Calculations on Au on Si's site next to interstitial O in diamond cubic Si (space group Fd-3m) (charge 0, spin 1/2, about Cs symmetry, nucleus: Si with 3 Si at 2.33 to 2.36 Å and 1 Au at 2.42 Å, with the most spin, mean of 2 alike) with PBEsol on HSE06 geometries (remark: the isotropic part lacks core polarization) yield an isotropic ²⁹Si hyperfine coupling a of -62.4 MHz and an axial ²⁹Si hyperfine coupling b (A∥ = a + 2b) of -17.6 MHz.
With DD-PBE0 on HSE06 geometries, we obtain for Sc on Si's site in α-quartz SiO2 (space group P3221) (charge 0, spin 1/2, about C1 symmetry, nucleus: Si with 4 O at 1.60 to 1.63 Å, 4.17 Å from the atom with the most spin) (remark: HSE06, which gave the structure, may spread the hole too far; the isotropic part lacks core polarization) an isotropic ²⁹Si hyperfine coupling a of 0.80 MHz and an axial ²⁹Si hyperfine coupling b (A∥ = a + 2b) of -0.17 MHz.
Calculations on Ta in an interstitial position (Ta_{i}) in beta-Si3N4 (charge +3, spin 1, about S6 symmetry, nucleus: Si with 4 N at 1.71 to 1.80 Å, 3.48 Å from the atom with the most spin, mean of 6 alike) with PBEsol on HSE06 geometries (remark: the isotropic part lacks core polarization) yield an isotropic ²⁹Si hyperfine coupling a of -10.1 MHz and an axial ²⁹Si hyperfine coupling b (A∥ = a + 2b) of -0.65 MHz.
With r2SCAN on HSE06 geometries, we obtain for a C–vacancy defect pair (C_{Si}–Vac_{Si}) in 4H-SiC (4H polytype, charge -1, spin 3/2, on the hexagonal site of Si and the quasi-cubic site of Si, about Cs symmetry, nucleus: Si with 4 C at 1.82 to 1.90 Å, 3.79 Å from the atom with the most spin, mean of 2 alike) (remark: the isotropic part lacks core polarization) an isotropic ²⁹Si hyperfine coupling a of 9.68 MHz and an axial ²⁹Si hyperfine coupling b (A∥ = a + 2b) of -0.20 MHz.
With HSE, we obtain for a vacancy–H defect pair (Vac_{N}–H_{i}) in Si2N2O (space group Cmc21) (charge +1, spin 1/2, about C1 symmetry, nucleus: Si with 1 O at 1.60 Å and 2 N at 1.69 to 1.71 Å, with the most spin) (remark: this charge is never the stable one; the isotropic part lacks core polarization) an isotropic ²⁹Si hyperfine coupling a of -328 MHz and an axial ²⁹Si hyperfine coupling b (A∥ = a + 2b) of -29.6 MHz.
With DD-PBE0 on HSE06 geometries, we obtain for a Si vacancy defect (Vac_{Si}) in zinc blende SiGe (an ordered alloy, charge -2, spin 1, about C3v symmetry, nucleus: Si with 4 Ge at 2.40 to 2.44 Å, 2.44 Å from the atom with the most spin, mean of 6 alike) (remark: the ground state is unsure; the isotropic part lacks core polarization) an isotropic ²⁹Si hyperfine coupling a of -13.8 MHz and an axial ²⁹Si hyperfine coupling b (A∥ = a + 2b) of -2.95 MHz.